First-principles data

- Mg4FeO5 (P-1): r²SCAN+U bulk/shear modulus ratio 1.72, compressional wave velocity 8.33 km s⁻¹, v_t 4.77 km s⁻¹, average acoustic velocity 5.30 km s⁻¹, Debye temperature 745 K, theoretical minimum κ_L 2.2 W m-1 K-1
- Li2CrSnF6 (P1): r²SCAN+U average Bader volume of Li 3.1 Å3, average Bader volume of Cr 13.2 Å3, average Bader volume of Sn 21.9 Å3, average Bader volume of F 14.9 Å3
- Ba3Mg2Au4In2 (P-3m1): DFT-r2SCAN D(E_F) with spin-orbit interaction 0.58 per eV per atom
- La3YV4O16 (C222): DFT-r2SCAN m_e*[100] 1.1 mₑ, electron effective mass along [010] 1.4 mₑ, electron effective mass along c 1.4 mₑ
- PbPaF7 (P2_1/m): r²SCAN shifted to the HSE06 gap RI at 589 nm (along b) 1.72, principal refractive index at 589 nm (15° from a) 1.72, refractive index at 18° from [001] at a wavelength of 589 nm 1.73
- AgCu2SbSe4 (I-42m): DFT-r2SCAN principal EFG component V_zz at the Ag site 2.21 ×10²¹ V/m², Ag quadrupolar asymmetry parameter η_Q 0.00, principal EFG component V_zz at the Cu site -0.81 ×10²¹ V/m², Cu quadrupolar asymmetry parameter η_Q 0.00, magnitude of the Cu quadrupole coupling constant 4.30 MHz, frequency of the uppermost Cu NQR line 2.15 MHz
- YV2Ge2 (I4/mmm): DFT-r2SCAN Re(ε) at 633 nm 4.3, dielectric loss factor ε″ at 633 nm wavelength 23
- Rb2NpW3O12 (R-3m): DFT-r2SCAN W–O nearest-neighbor distance 1.89 Å, Np–O nearest-neighbor distance 2.21 Å, Rb–O nearest-neighbor distance 3.13 Å
- BaSc2Te4 (Pnma): r²SCAN+rVV10 shifted to the HSE06 gap calculated absorption onset relative to the band gap 0.60 eV, E_onset (direct absorption, α = 10/μm) 2.12 eV, direct contribution to the absorption coefficient at 589 nm 9.4 per μm, theoretical maximum power conversion efficiency of a 0.5 μm thick solar cell from direct absorption 18.3 %
- Cs2LiPuAt6 (Fm-3m): r²SCAN+rVV10 calculated band gap including spin-orbit coupling 0.73 eV
- SrLaFeRuO6 (Pc): r²SCAN+U V/N 12.2 Å³/atom
- Zr3Fe3CuGe2 (P-62m): DFT-r2SCAN formation energy from the elements -0.43 eV per atom
- Cs6H2BrF3 (C2/m): r²SCAN+rVV10 electron effective mass along [010] 0.58 mₑ, electron effective mass at 19° from the c axis 1.0 mₑ, electron effective mass m* along a direction tilted 19° from the reciprocal axis a* 1.2 mₑ
- Ca8NiAu2 (C2/m): DFT-r2SCAN ρλ along the worst axis 30.2 ×10⁻¹⁶ Ω m²
- ZnHfN2 (I4_1/amd): DFT-r2SCAN average Bader charge of Zn 1.13 e, average Bader charge of Hf 2.46 e, average Bader charge of N -1.79 e
- Y3CoGa5 (P-62m): DFT-r2SCAN average Bader volume of Y 15.8 Å3, average Bader volume of Co 17.2 Å3, average Bader volume of Ga 21.5 Å3
- Hg2Mo5O16 (P2/c): DFT-r2SCAN formation energy relative to the convex hull 19 meV/atom, cohesion energy 5.08 eV per atom, ρ 5.53 g/cm^3, SOC-corrected formation energy -1.840 eV per atom
- LiTl2PS4 (Fddd): r²SCAN+rVV10 formation energy from the elements -0.64 eV per atom
- NaLi2ScBr6 (C2): r²SCAN with spin–orbit coupling SOC-induced valence-band spin splitting 0.00 meV, spin-splitting coefficient α_VB 0.05 eV Å, conduction-band spin splitting 0.00 meV
- BaGaThN3 (P21/m): DFT-r2SCAN formation energy from the elements -1.09 eV per atom
- LaRu4Ge6 (I-42m): DFT-r2SCAN formation energy from the elements -0.44 eV per atom
- Mg8Rh2Ir (C2/m): DFT-r2SCAN C_abs/V of a small sphere in water (400–700 nm) 19 μm²/μm³, C_abs/V of a small sphere in water (700–1350 nm) 5.7 μm²/μm³
- TmPdGa (Pnma): DFT-r2SCAN elastic modulus c11 135 GPa, elastic modulus c12 74.0 GPa, elastic modulus c13 89.6 GPa, elastic modulus c22 185 GPa, elastic modulus c23 98.0 GPa, elastic modulus c33 166 GPa
- BaYMnTe4 (P2_1/m): r²SCAN+rVV10 electron effective mass for density of states calculations 1.9 mₑ, conduction-band effective DOS at 300 K 6.6e+19 per cm³, splitting between the lowest CB and the next like-spin CB 0.02 eV, m_h* 0.15 mₑ, hole density-of-states effective mass 2.0 mₑ, effective density of states for holes at T = 300 K 7.1e+19 per cm³